1. Ba3 S7 Th1 (space group Imm2, No. 44): r²SCAN+rVV10 net magnetization 0.00 μ_B/atom
2. K3GdI6 (space group C2): r²SCAN+rVV10 ΔHf -1.63 eV/atom